First-principles data

## La3AlTe6 [Cmc21]
r2SCAN results
shear modulus: 17 GPa
Young's modulus: 45 GPa